r2SCAN+rVV10 gives Ga<sub>2</sub>S<sub>4</sub>Te in C2/m (remark: doubtful: it includes the strain energy of another functional's geometry) an energy of formation of -0.59 eV/atom.
r²SCAN gives a substitutional Ca impurity at the Sr site (site 1 of 2) in ordered Ba<sub>0.25</sub>Sr<sub>0.75</sub>TiO<sub>3</sub> in P4/mmm (1 out of 6) a lattice constant a of 3.923 Å, a lattice constant c of 15.69 Å, a mean distance from the doped site to its 12 nearest neighbours of 2.747 Å and a change in volume per atom of -0.492 %.
PBEsol predicts that Mo substituting for Zr in ZrPdAg in P4/nmm (1 in 8) has a substitution energy of 1.13 eV.
PBEsol gives Hf<sub>6</sub>RuS in P-1 a volume of 19.7 Å³/atom.
PBEsol gives ordered Mg<sub>0.4</sub>Cd<sub>0.1</sub>Hg<sub>0.5</sub>Te in C2 an energy of formation of -0.43 eV/atom.
r²SCAN gives La<sub>3</sub>Mg<sub>3</sub>PdPt<sub>2</sub> in P-62m a density of states within about 0.2 eV of the Fermi level of 0.720 states/eV per atom.
PBEsol predicts that a (100)-oriented slab of BaSe<sub>4</sub>TiZn (about 12 Å thick, orientation given in the ordered crystal's axes, with tellurium in place of the outermost selenium) has a mean distance to the nearest neighbour of 2.568 Å, a height between the outermost atoms of 11.41 Å and a distance from a replaced site to the nearest atom of the rest of the film of 2.594 Å.
TM gives the CrFeSi(110) surface in F-43m (thickness t = 16.8 Å) a surface energy of 3.23 J/m2.
HSE06 gives HfIr<sub>3</sub>Ru<sub>3</sub>Sc<sub>3</sub>Zr<sub>2</sub> in Imm2 a density of states within about 0.4 eV of the Fermi level of 0.184 states/eV per atom and an energy of mixing from ScZrRuIr and ScHfRuIr in the F-43m structure of 0.523 meV/atom.
HSE06 gives a (101)-oriented slab of Ag<sub>2</sub>In (approximately 8 Å thick, {610} in cubic notation, with bismuth replacing the outermost indium) a density of states within about 0.2 eV of the Fermi level of 0.308 states/eV per atom.
r²SCAN predicts that the (10-10) surface of Ca2Cu3Zn in P63/mmc (9.2 Å film) has a mean distance to the nearest neighbour of 2.638 Å, a distance between the film's outermost nuclei of 8.082 Å and a shortest distance between two atoms of 2.433 Å.
PBEsol predicts that the NOSbTh<sub>2</sub>(100) surface in I-4m2 (thickness t = 12.0 Å) has a mean distance to the nearest neighbour of 2.473 Å, a distance between the film's outermost nuclei of 10.04 Å and a shortest distance between two atoms of 2.164 Å.
mBEEF gives a substitutional Pd impurity at the Ni site in B<sub>2</sub>NiTi<sub>2</sub> in P4/mbm (1 out of 8) (remark: doubtful: it includes the strain energy of another functional's geometry) a substitution energy of 0.02 eV.
MS0 predicts that a (10-10)-oriented slab of Al<sub>6</sub>La<sub>2</sub>Pd (about 10 Å thick, orientation given in the ordered crystal's axes, with zinc in place of the outermost aluminum) has a work function of 2.89 eV.
HSE06 predicts that a (11-20)-oriented slab of CuGdO<sub>2</sub> (about 7 Å thick, orientation given in the ordered crystal's axes, with cobalt in place of the outermost gadolinium) has an electron affinity of 3.84 eV.
r²SCAN predicts that CGeSn<sub>2</sub> in Pmc2<sub>1</sub> has a density of states within about 0.4 eV of the Fermi level of 0.080 states/eV per atom.
BEEF-vdW gives a neutral Ag vacancy in a sheet of AgBrCl (36-atom cell, from the pure elements) (remark: doubtful: it includes the strain energy of another functional's geometry) a defect formation energy of 1.50 eV.
PBEsol+DMFT predicts that Al<sub>3</sub>Co<sub>2</sub>Ni in P3m1 has a largest lasting moment of a d shell in the paramagnet of 0.535 μB, a largest instantaneous moment of a d shell of 1.506 μB and a mass enhancement of the quasiparticles of 1.798.
r²SCAN predicts that a neutral Cu vacancy defect (next to 4 Al, 4 Co and 4 Cu) in Al<sub>2</sub>CoCu<sub>4</sub> in I4mm (35-site supercell, all Δμ = 0 relative to the elemental phases) (remark: doubtful: the cells may be in different spin or electronic states, so their differences needn't come from the stated change) has a defect formation energy of 0.83 eV.
mBEEF gives Nb substituting for Zr (14-fold site) in Zr3Sb4 in I4/mmm (1 in 15) a density of states within about 0.4 eV of the Fermi level of 0.531 states/eV per atom.
HSE06 predicts that SmRuGe in P4/nmm has a net moment of 2.00 μB/atom.
r2SCAN+D3(BJ)-ATM predicts that V substituting for Ta (site 2 of 2) in 4Hb-TaSe2 in P63/mmc (6.25% V) (remark: doubtful) has a net spin moment of the cell of 5.765 μB.
rev-vdW-DF2 gives the AlCaSiZn<sub>2</sub>(100) surface in I-4m2 (thickness t = 4.0 Å) (remark: doubtful: it includes the strain energy of another functional's geometry) a surface energy of 1.01 J/m2.
HSE06 gives the AgCuIn<sub>2</sub>Te<sub>4</sub>(100) surface in I-42m (thickness t = 12.6 Å) a calculated smallest direct gap of 0.946 eV.